First-principles data

* Na4OI2 (space group I4/mmm): HSE06 calculated bandgap 3.64 eV
* LiIO3 (space group P63): HSE06 calculated direct band gap 5.33 eV
* LaB5C (space group P4mm): r2SCAN ħω_p (minimum over directions) 5.83 eV, max. eigenvalue of the ω$_p$ tensor 6.52 eV, root mean square Fermi velocity 8.53 10⁵ m/s, resistivity scaling figure of merit ρ$_0$ × λ 10.9 10⁻¹⁶ Ω m², ρ$_{0λ}$ along the optimal transport axis 10.4 10⁻¹⁶ Ω m², resistivity times electron mean free path along the axis where the product is largest 12.1 10⁻¹⁶ Ω m²
* Rb$_2$LiAlH$_6$ (space group No. 164): BSE on r²SCAN Li K-edge XLD 4.1 Mb, E$_{CBM}$ − E$_{peak}$ for the first Li K-edge XANES peak (BSE) 0.1 eV
* LaBr3(ClO2)2 (space group P-1): derived from perturbation theory for the dielectric response (r²SCAN) in-plane optical anisotropy Δn 0.331
* KYbIn$_5$ (space group No. 123): PBEsol ρ(300 K) for 8 nm × 8 nm wire 26.2 uOhm cm
* Li2MgH4 (space group Cmmm): r²SCAN+rVV10 magnetization M 0.00 μ_B/atom
* LuZnIn2 (space group P4/mmm): PBEsol magnetization M 0.00 μ_B/atom